Rb2HgSiSe4(211) surface (I-42m) by DFT (r2SCAN) => surface energy 0.3 J m-2
Ti2WIn(331) surface (Fm-3m) by DFT (r2SCAN) => surface energy 2.2 J m-2
AgInSnSe4(114) surface (I-4) by r2SCAN+rVV10 => surface energy 0.6 J m-2
Sc2HfS4(201) surface (Cmmm) by r2SCAN+rVV10 => surface energy 0.7 J m-2
TiZn2Ga (P4/mmm), (110) surface by DFT (r2SCAN) => surface energy 1.7 J m-2
NaSr17Cu18P18(20-21) surface (P-3m1) by DFT (r2SCAN) => surface energy 1.0 J m-2
Ru2P (Pnma), (210) surface by DFT (r2SCAN) => surface energy 1.8 J m-2
Ba3LaIn4(111) surface (P4/mmm) by DFT (PBEsol) => surface energy 0.6 J m-2
LaNi2Si(10-14) surface (R-3m), spin polarization neglected by DFT (r2SCAN) => surface energy 1.3 J m-2
AuAl31(100) surface (Pm-3m) by DFT (r2SCAN) => surface energy 1.1 J m-2
BaCu2GeTe4(110) surface (Ama2) by r2SCAN+rVV10 => surface energy 0.3 J m-2
Sc2Mg4Co(001) surface (I4/mmm) by DFT (r2SCAN) => surface energy 0.8 J m-2
ZrMoO4(010) surface (P2/c) by r2SCAN+rVV10 => surface energy 1.5 J m-2
LiBa2ScO4(001) surface (P4/mmm) by r2SCAN+U (remark: may be polar) => surface energy 1.1 J m-2
NdPtSi(110) surface (I4_1md) by DFT (r2SCAN) => surface energy 1.3 J m-2
NbMo2O6 (P42/mnm), (101) surface by DFT (PBEsol) => surface energy 1.6 J m-2
(SF6)(SeF6)7(10-11) surface (R-3) by r2SCAN+rVV10 => surface energy 0.1 J m-2
ThRu2B2(110) surface (Fddd) by DFT (PBEsol) => surface energy 2.1 J m-2
Sc2OsAl(103) surface (P4/mmm) by r2SCAN+rVV10 => surface energy 2.0 J m-2
Ag2In2TeSe3(110) surface (C2) by r2SCAN+rVV10 => surface energy 0.4 J m-2
Sc2Pd5Ge3 (Cmc21), (110) surface by DFT (r2SCAN) => surface energy 1.3 J m-2
Ba2CuIrO6(213) surface (I4/m) by DFT (r2SCAN) (remark: may be polar) => surface energy 0.9 J m-2
Dy2SbSe(010) surface (Pmmn) by r2SCAN+rVV10 => surface energy 0.7 J m-2
Zr6RuO(201) surface (Pmc2_1) by DFT (r2SCAN) => surface energy 1.8 J m-2
Fe2ReAl(103) surface (P4/mmm) by DFT (r2SCAN) => surface energy 2.6 J m-2
ordered AlAs0.5P0.5(113) surface (P-4m2) by DFT (r2SCAN) => surface energy 1.2 J m-2
CsAu2Bi2(103) surface (I4/mmm) by r2SCAN+rVV10 => surface energy 0.4 J m-2
Zr2As3Se(110) surface (P4mm) by DFT (PBEsol) => surface energy 0.9 J m-2
HfIrGe(112) surface (Pnma) by DFT (r2SCAN) => surface energy 1.7 J m-2
Cu2CoO4(100) surface (Fd-3m) by r2SCAN+U+rVV10 => surface energy 1.3 J m-2
NiSnO3 (R-3), (10-14) surface by DFT (r2SCAN) => surface energy 1.2 J m-2
Mn3Co2(10-14) surface (R-3m) by DFT (r2SCAN) => surface energy 2.4 J m-2